| compound | symmetry | case | theory | remark | result |
|---|---|---|---|---|---|
| CuAu-I ordered In₀.₅Ga₀.₅As | - | C-for-As substitution (C_As), In and Ga in alternate (001) planes (the real alloy is mostly random), charge -1, C2v symmetry, local vibrational mode: the highest of 3 | PBEsol at r2SCAN's lattice | - | harmonic wavenumber (64-site cell, one k-point) 557 cm-1 |
| hexagonal tantalum(III) nitride | P-6m2, hexagonal | free-standing [2-1-10] NW (diameter 0.43 nm), wire stoichiometry Ta₂N₂, 4 atoms in the 1D unit cell, temperature 300 K, axial current flow | RPBE on rescaled r2SCAN geometries | not checked against measurements | ballistic conductance (Fermi level shifted by -0.2 eV) 1.63 G₀; ballistic conductance (Fermi level shifted by -0.1 eV) 1.92 G₀; ballistic conductance (Fermi level shifted by +0.1 eV) 1.52 G₀; ballistic conductance (Fermi level shifted by +0.2 eV) 1.95 G₀ |
| Ta(NtBu)(NEt2)3 adsorbed on fluorinated monoclinic HfO2(-111), with 18.3 F per nm² | - | 0.57 intact molecules per nm² | ωB97M-V//r2SCAN+rVV10 | not checked against measurements; the surface is metastable, as it has a lower form; a bond of the surface opens | adsorption energy (negative if bound) -1.72 eV |
| SrTiO₃ perovskite (1 Sc replacing Ti, 1 H interstitial, 8-f.u. cell) | - | most favorable arrangement found, cell and ions relaxed, space group P1, referred to pseudo-cubic axes a ≤ b ≤ c | PBEsol on r2SCAN+rVV10 geometries | this method missed its lab check | optical permittivity along a 5.73; optical permittivity along b 5.61; optical permittivity along c 5.65 |
| amorphous SiO2 with 4.1 Si-CH3 per nm² | - | Zr atom (in Cl3Zr; bonded to 3 Cl, and to O of the surface) of reacted ZrCl4 (split into Cl3Zr (on O) and Cl (on Si)), coverage 0.69 per nm² | PBEsol ΔSCF on r2SCAN+rVV10 geometries | not checked against measurements; one small patch, and a learned potential made the glass; other products may be lower; less sure for a transition metal in a compound | core-level Zr 3d5/2 binding-energy shift (relative to Zr bonded to 4 Cl in gaseous ZrCl4) -1.50 eV |
| wurtzite AlN:B with 8.33% cation substitution and B columns running along the c axis | - | σ = 0, Al₄₄B₄N₄₈ supercell | LDA | - | static permittivity perpendicular to c (at fixed strain) 8.34; static permittivity along c (at fixed strain) 9.77 |
| Zr_Ni defect 4.0 Å beneath the Ni/Si-terminated (111) surface of NiSi | - | cell edges b₀ < a₀ < c₀ | RPBE on rescaled rev-vdW-DF2 geometries | the same calculation in rev-vdW-DF2 missed its lab check on pure metals; metastable, as a structure with a displaced host atom lies lower | substitution energy (Zr taken from solid Zr, Ni returned to ferromagnetic solid Ni) 1.81 eV |
| zinc-blende aluminium antimonide | - | Cl-for-Sb substitution (Cl_Sb) | r2SCAN+rVV10 | - | Bader charge of the Cl atom (defect charge +2) -0.91 e; Bader charge of the Cl atom (defect charge 0) -0.96 e; Bader charge of the Cl atom (defect charge -2) -0.94 e |
| Σ9 [1-10] (5 5 11)//(1 1 13) asymmetrical tilt boundary in FCC Ir | - | - | GGA-PBEsol | the same calculation in r2SCAN missed its lab check | grain boundary energy 1.536 J/m² |
| wurtzite GaN containing 33.3 at.% erbium relative to total cations | - | fully relaxed, single Ga₃₂Er₁₆N₄₈ SQS, single domain | GGA-PBEsol | not checked against measurements | piezoelectric constant e33 1.79 C/m²; piezoelectric constant e31 -0.60 C/m²; piezoelectric constant e15 -0.31 C/m²; piezoelectric constant e31,f of a clamped film -1.59 C/m² |
| amorphous InGaZnO4 of low density (5.24 g/cm³) | - | In atom (neighbours O at 2.11, 2.12, 2.14, 2.17 and 2.18 Å; nearest metal Zn at 3.02 Å; 3.35 Å from the defect) at interstitial H (charge 0; as H on metal; nearest metals Zn at 1.7 Å, Zn at 2.3 Å, Zn at 2.9 Å, Ga at 3.1 Å and In at 3.4 Å) | LAK on r2SCAN geometries | a learned potential made the glass; the isotropic part lacks core polarization; this form is never the stable one in HSE06 | isotropic ¹¹⁵In hyperfine coupling -33.3 MHz; principal ¹¹⁵In hyperfine value (smallest in size) -32.5 MHz; principal ¹¹⁵In hyperfine value (middle in size) -32.7 MHz; principal ¹¹⁵In hyperfine value (largest in size) -34.6 MHz |
| scission of TiBr₂* into TiBr* and Br* on γ-TiAl(110) terminated by Al | - | - | harmonic transition-state theory on optB88-vdW//rev-vdW-DF2 | the same calculation in rev-vdW-DF2 missed its lab check on barriers | log10 of the forward rate constant in s⁻¹ (200 °C) 3.9; log10 of the forward rate constant in s⁻¹ (300 °C) 5.3; log10 of the forward rate constant in s⁻¹ (400 °C) 6.4; log10 of the backward rate constant in s⁻¹ (300 °C, per site at unit coverages) 11.5 |